At the DLPNO-CCSD(T)/CBS//B3LYP-D4 plus ωB97M-V/SMD solvation level, the aqueous reaction Si(OH)3-NHSiH3 + HF2⁻ (Si–N scission, SiN_x cluster model) (explicit solvation by 3 further H2O, 1 mol dm⁻³ etchant, by an associative mechanism) (remark: this method missed its lab check) shows a relative free energy of the product complex (PC) at 25 °C, with the sum of the isolated reactants set to zero of -35.9 kJ mol⁻¹.
At the ωB97M-V//ωB97X-D3(BJ) level, gaseous Ti(NEt2)⁺ (triplet, rearranged, cation of: (diethylamido)titanium) (remark: the singlet is spin-contaminated, so the true gap is probably about twice this) shows a singlet–triplet electronic energy gap (ES − ET) of 0.37 eV.
At the HSE06 level, wurtzite GaN with Ca on 12.5% of the cation sites and Ti on 12.5% of the cation sites (stress-free, one quasi-random Ga36Ca6Ti6N48 cell) (remark: not checked against measurements) shows a static dielectric constant perpendicular to c at fixed strain of 10.88 and a static dielectric constant parallel to c at constant strain, ε∥^S of 12.49.
According to TASK, an O vacancy near the interface of amorphous SiO2 on amorphous InGaZnO4 (6.4 Å into the amorphous InGaZnO4 from interface 1, at a site bonded to 1 Ga + 1 In + 1 Zn) (remark: one site in one model; a metastable level in HSE06; the glass itself may hold the carrier; a nearby site is lower; a lower state of another sort isn't counted; a lower structure may be missing; the same calculation in HSE06 missed its lab check) has an ε(+2/+1) − E_VBM, a-InGaZnO4 of 2.42 eV.
At the r²SCAN level, an In atom (bonded to 6 O; 3.94 Å from the defect) at interstitial H (charge -1; as H on metal; nearest metals Ga at 1.6 Å, Zn at 1.8 Å, Zn at 2.9 Å, Ga at 3.1 Å and Zn at 3.5 Å) in amorphous InGaZnO4 (remark: not checked against measurements; a learned potential made the glass; usually not the lowest form at this charge; includes a lasting rearrangement of the glass; without the cell's charged background, about 0.2 eV higher per unit of positive charge; with the core hole its sign may differ) shows a ΔEB(In 1s, initial state) with respect to the pristine-film In average of -0.02 eV and an initial-state In 1s core-level binding energy shift relative to the same atom in the defect-free structure of 0.00 eV.
At the ωB97M-V/SMD//B3LYP-D4 level, the hydrolytic cleavage of the Si-Si bond of SiHF2-SiH3 in liquid water (cluster model for Si) (neat H₂O, associative path, 3 added explicit H₂O) (remark: this method missed its lab check) shows a largest free energy barrier at 25 °C measured from the reactants or any preceding minimum of 84.0 kJ mol⁻¹ and a log₁₀(k_TST/s⁻¹) per bond (pure H₂O, 25 °C) of -1.9.
At the transition-state theory on rev-vdW-DF2//r2SCAN+rVV10 level, the reaction Hf(NEtMe)4 → HfC12H32N4(H)* (in which the surface's O-H bond parts, with what it took from the surface in brackets; Hf(NEtMe)4 = tetrakis(ethylmethylamido)hafnium) at a full inhibitor layer of butylphosphonic acid (bound by BuPO3H2 + OH* → PC4H10O3* + H2O; 3.3 per nm²) on a-HfO2 with a surface OH coverage of 6.7 per nm² (10 Pa gas pressure, 1.19 nm² cell) (remark: not checked against measurements; an unconfirmed saddle; one patch of a glass that a learned potential made; the product can fall back, so it assumes a further step that takes 1 s; with estimated vibrations) shows a log10 of the net turnover frequency in s⁻¹ at 150 °C, neglecting competing reactions of -21.7, a log10 of the net turnover frequency in s⁻¹ at 250 °C, neglecting competing reactions of -21.4 and a log10 of the net turnover frequency in s⁻¹ at 350 °C, neglecting competing reactions of -21.3.
According to RPBE//rev-vdW-DF2, the reaction Me-amd* + O* → CH3NC(CH3)NCH2* + OH* on Ru(10-11) (Me-amd: N,N'-dimethylacetamidinate) has an activation barrier with respect to the separately adsorbed reactants of 1.64 eV.
According to HISS, V_O with 2 added H near the a-HfO2/a-In3GaZn2O8 interface (z = 6.4 Å into amorphous In3GaZn2O8, with z = 0 at interface 1) (remark: one site in one model; a lower structure may be missing; the passivant doesn't stay bonded at the defect; not checked against measurements) has a passivation energy with respect to molecular H2 for EF at midgap of amorphous In3GaZn2O8 (exothermic < 0) of -2.89 eV.
At the r2SCAN ΔSCF level, carbon incorporated on the oxygen sublattice adjacent to carbon incorporated on the oxygen sublattice in monoclinic ZrO2 (No. 14) (charge -2, on the O site with 4 Zr at 2.15 to 2.27 Å and the O site with 3 Zr at 2.05 to 2.16 Å, atom: C with 1 C at 1.52 Å and 4 Zr at 2.13 to 2.29 Å, part of the defect) (remark: such values missed their lab check; less sure, as charge may have moved towards the hole) shows a C 1s XPS chemical shift vs. interstitial C (q = +4) of -10.51 eV and a final-state contribution to the C 1s core-level shift relative to interstitial C in charge state +4 of -1.48 eV.
At the r²SCAN level, an O atom (bonded to 3 Ga; 2.94 Å from the defect) at an O vacancy holding one H (charge +1; as H on metal; the missing O was bonded to 3 Ga; nearest metals Ga at 1.8 Å, Ga at 2.0 Å, Ga at 2.2 Å, Ga at 3.1 Å and Zn at 3.1 Å) in a-In–Ga–Zn–O with cation ratio In:Ga:Zn = 1:4:1 (remark: such values missed their lab check; a learned potential made the glass) shows an electric quadrupole coupling constant C_Q of the O-17 nucleus of 5.09 MHz and an electric-field-gradient (EFG) asymmetry η of 0.68.
At the PBE0-D3(BJ)//ωB97X-D3(BJ) level, the exit-channel complex of the protolysis InCl3(g) + HI(g) → InCl2I(g) + HCl(g) (S = 0) (remark: not checked against measurements) shows a ΔH(298 K) relative to separated reactants of -62.7 kJ mol⁻¹.
At the r²SCAN level, ruthenium incorporated on the aluminum sublattice in corundum (Al2O3) (overall spin moment 2 μB when the defect charge is -3, 1 μB when it is -4, metastable arrangement when it is -3) (remark: one charge is never the lowest (negative U); an unsure charge correction; such energies were too low in their lab check) shows a vertical defect-to-conduction-band transition energy, initial charge -4 of 3.04 eV and an Eem^vert (h⁺ capture, initial q = -4) of 4.11 eV.
According to HSE06, near-interface oxygen vacancy in a-Al2O3/a-SiO2 (3.1 Å from interface 1 in a-SiO2, coordinated by 2 Si) (remark: one site in one model; includes a wider rearrangement of the stack; this method missed its lab check) has an effective U for charge state +1 of -1.47 eV.
At the ωB97M-V//ωB97X-D3(BJ) level, electron-impact ion-pair formation from gas-phase NbF5(PH3) producing NbF5⁻ and PH3⁺ (remark: not checked against measurements) shows a thermodynamic threshold (T = 0 K) of 8.35 eV.
According to r2SCAN-D4/SMD//B3LYP-D4, the aqueous cleavage of the Si-H bond of Si-H on the dimer of a nine-atom cage cut from Si(100) and capped with H (a cluster model of silicon) by HF (adduct-free direct pathway, 1 M etchant, 3 added explicit waters) (remark: this method missed its lab check; the change with temperature is unreliable) has a log10 of the Eyring rate constant per bond (s⁻¹) at 80 °C and 1 M etchant of -3.8.